Computed values

In at the Cu(111)/β-Si₃N₄(0001) coincidence interface, 1 solute per 0.50 nm², 9:1 surface unit cell match, twist angle 0°, Si₃N₄ strain -0.3% and -0.3% by RPBE (remark: the same calculation in r2SCAN missed its lab check; an idealized interface, with no sites tried inside the Si3N4; the conductor would break within itself first; the fracture surfaces are metastable) => solute-induced change in the work of separation per solute atom in the Rice-Wang model, solute on the Cu side after fracture (negative = embrittling) -0.69 eV
B at the coincidence-site-lattice interface Rh(111)/bcc Ta(110), Γ = 1/0.75 atoms/nm², 6:5 interface supercell, twisted by 19.5°, Ta lattice strained -0.4% and -2.4% by DFT-r2SCAN (remark: not checked against measurements; an idealized interface, with no sites tried inside the Ta; the host has moments that may be an artifact; the conductor would break within itself first) => free-surface segregation energy from an interstitial site in bulk Rh (negative if bound) (solute on the Ta fracture surface) 0.12 eV
reaction N2H4* + CH3O* → CH3OH* + NH2NH* on N-terminated ε-TaN(10-11) by r2SCAN+rVV10//rev-vdW-DF2 (remark: not checked against measurements) => reaction energy relative to isolated adsorbed species, without coadsorbate interactions 0.36 eV
clean Si₀.₇₅Ge₀.₂₅(001)-(2×1) with a_in-plane = a_Si (ε = −1.0%), reaction SiH4(g) → SiH3* + H* (dissociative adsorption) at the two atoms of one dimer (bare Si and bare Si), surface supercell of 2.36 nm² by rev-vdW-DF2//r2SCAN+rVV10 (remark: not checked against measurements; one random arrangement of the alloy) => E_ads of the unreacted molecule (negative = bound) -0.39 eV, product energy referenced to the separated reactants -1.96 eV
pristine rhodium (111) substrate, N atom (bonded to H and 2 C, and to Rh of the surface) of intact adsorbed HNMe2, 1.01 nm⁻² coverage by r2SCAN ΔSCF on r2SCAN+rVV10 geometries (remark: not checked against measurements) => core-level N 1s binding-energy shift (relative to N bonded to H and 2 C in gaseous HNMe2, after adding the adsorbate-free surface's work function) 0.19 eV, initial-state part of the N 1s shift (relative to N bonded to H and 2 C in gaseous HNMe2, after adding the adsorbate-free surface's work function) 3.31 eV, final-state (screening) part of the N 1s shift (relative to N bonded to H and 2 C in gaseous HNMe2, after adding the adsorbate-free surface's work function) -3.12 eV
gaseous IrCp(C2H4)2⁺, doublet, cation of: (cyclopentadienyl)bis(ethylene)iridium by ωB97X-D3(BJ) => net Hirshfeld charge on the Ir atom 0.30 e, net Hirshfeld charge on the C₅H₅ ligand 0.39 e, least positive Hirshfeld charge on one ethylene ligand 0.14 e, most positive Hirshfeld charge on one ethylene ligand 0.17 e, Hirshfeld spin density on Ir 0.53, cyclopentadienyl ligand spin population from Hirshfeld analysis 0.23
an O vacancy with added 2 H near the interface of amorphous Al2O3 on amorphous InGa3Zn2O8, 4.9 Å into the amorphous InGa3Zn2O8 from interface 1 by DFT-HSE06 (remark: one site in one model; shallow levels aren't counted; the passivant doesn't stay bonded at the defect; a nearby site is lower; a lower state of another sort isn't counted; includes a wider rearrangement of the stack) => q(E_F = E_VBM), a-InGa₃Zn₂O₈ 4 e, q at E_F = E_CBM of amorphous InGa₃Zn₂O₈ 2 e
TiN(100) (clean surface), surface Ti atom (bonded to 5 N, and to Cl of the adsorbate; 0.1 Å below the adsorbate-free surface's top heavy atom; one of 3 alike) beside intact adsorbed BCl3, 0.86 nm⁻² coverage by r2SCAN+rVV10 => shortest Ti–N bond 2.02 Å, longest Ti–N bond length 2.24 Å, length of the Ti-Cl bond to the adsorbed species 2.73 Å